Simulation summary

When SrBi₂O₆ in P-31m is calculated with MS2, the directionally averaged hole effective mass (harmonic mean) is 4.114 m₀.
We ran r²SCAN on ScGa2In3N6 in C2/m (+3% uniaxial strain along [001]) and found that its directionally averaged hole effective mass (harmonic mean) is 0.628 m₀, its E(ε) − E(0) is 9.260 meV atom⁻¹ and its uniaxial stress σ (positive in tension) is 8.519 GPa.
When Cs₂MgS₂O₆ in R-3m is calculated with PBEsol (remark: doubtful), the directionally averaged hole effective mass (harmonic mean) is 5.138 m₀.
We ran PBEsol on W3MoO12 in Pmm2 (-3% biaxial strain in the (001) plane) (remark: doubtful: the gap is so narrow that the bands may be inverted) and found that its directionally averaged hole effective mass (harmonic mean) is 1.538 m₀.
We ran PBEsol on InAlO3 in P63/mmc (at 3 GPa) and found that its directionally averaged hole effective mass (harmonic mean) is 1.446 m₀.
We ran PBE on Mg2SiCO6 in R32 and found that its directionally averaged hole effective mass (harmonic mean) is 3.640 m₀.
We ran LDA on Zn4S3Se in P3m1 (+2% uniaxial strain along [0001]) and found that its directionally averaged hole effective mass (harmonic mean) is 0.352 m₀, its E(ε) − E(0) is 2.615 meV atom⁻¹ and its uniaxial stress σ (positive in tension) is 2.504 GPa.
We ran PBEsol on Lu₂Zr₂O₇ pyrochlore and found that its directionally averaged hole effective mass (harmonic mean) is 1.220 m₀, its Hill shear modulus is 92.00 GPa, its E_VRH is 235.6 GPa, its elastic stiffness coefficient c11 is 321.5 GPa and its elastic stiffness coefficient c12 is 107.1 GPa.
When CsPbCl2Br in P4/mmm is calculated with PBE, the directionally averaged hole effective mass (harmonic mean) is 0.210 m₀, the Hill shear modulus is 8.86 GPa, the E_VRH is 23.26 GPa, the elastic stiffness coefficient c11 is 48.34 GPa and the elastic stiffness coefficient c12 is 8.41 GPa.
When sodium chromite in C2/m is calculated with PBEsol+U, the directionally averaged hole effective mass (harmonic mean) is 2.237 m₀ and the largest atomic spin magnetic moment is 2.932 μ_B.
We ran PBEsol+SOC on Al₃PAs₂ in Imm2 (-2% uniaxial strain along [010]) and found that its directionally averaged hole effective mass (harmonic mean) is 0.275 m₀.
We ran rev-vdW-DF2 on WMo₃Se₆Te₂ in P3m1 (-1% uniaxial strain along [1-100]) and found that its directionally averaged hole effective mass (harmonic mean) is 1.335 m₀, its E(ε) − E(0) is 1.146 meV atom⁻¹ and its uniaxial stress σ (positive in tension) is -1.617 GPa.
When In₂Ga₃AlN₆ in P3m1 (-0.8% biaxial strain in the (11-20) plane) is calculated with PBE, the directionally averaged hole effective mass (harmonic mean) is 0.423 m₀, the E(ε) − E(0) is 1.594 meV atom⁻¹ and the average in-plane stress (tensile positive) is -2.483 GPa.
We ran PBEsol on tantala in Pmmn (-1.5% uniaxial strain along [001], other dimensions held) and found that its directionally averaged hole effective mass (harmonic mean) is 2.067 m₀.
We ran GFN1-xTB (tight binding) on ZrTi3O8 in Cmmm (+1.5% shear strain between [100] and [010]) and found that its directionally averaged hole effective mass (harmonic mean) is 0.903 m₀, its E(ε) − E(0) is 0.263 meV atom⁻¹ and its shear component of the stress tensor is 0.589 GPa.
When rhombohedral aluminum carbide (+1.6% biaxial strain in the (0001) plane, other dimensions held) is calculated with PW91, the directionally averaged hole effective mass (harmonic mean) is 0.694 m₀, the E(ε) − E(0) is 7.723 meV atom⁻¹ and the average in-plane stress (tensile positive) is 6.434 GPa.
We ran LDA on Pb₂Zn₅S₆Se in R3m (remark: doubtful: the gap is so narrow that the bands may be inverted) and found that its directionally averaged hole effective mass (harmonic mean) is 0.518 m₀.
When La2YLuO6 in Pm is calculated with PBE (remark: doubtful), the directionally averaged hole effective mass (harmonic mean) is 6.880 m₀.
We ran GLLB-SC on ScGa2AlO6 in Cm (at 3 GPa) and found that its directionally averaged hole effective mass (harmonic mean) is 3.608 m₀.
We ran PBEsol on CHf₂O₆ in C222 (remark: doubtful) and found that its directionally averaged hole effective mass (harmonic mean) is 2.529 m₀.
When Ta₃VO₁₀ in Pm (-3% biaxial strain in the (001) plane) is calculated with r²SCAN, the directionally averaged hole effective mass (harmonic mean) is 2.119 m₀, the E(ε) − E(0) is 28.66 meV atom⁻¹ and the average in-plane stress (tensile positive) is -11.85 GPa.
When Sc₂AgCuCl₈ in P-4 (+3% biaxial strain in the (110) plane) is calculated with PBE (remark: doubtful), the directionally averaged hole effective mass (harmonic mean) is 7.468 m₀.
When AsSbCl₃I₃ in P3 is calculated with r2SCAN+D3(BJ), the directionally averaged hole effective mass (harmonic mean) is 1.477 m₀.
When 15R-zinc sulphide (+1.12% shear strain between [1-100] and [0001]) is calculated with PBEsol, the directionally averaged hole effective mass (harmonic mean) is 0.389 m₀, the E(ε) − E(0) is 0.225 meV atom⁻¹ and the shear component of the stress tensor is 0.332 GPa. Experimentally, unstrained ZnS (phase not stated) has a hole mass of 0.58 m_e (300 K, zincblende and wurtzite not distinguished).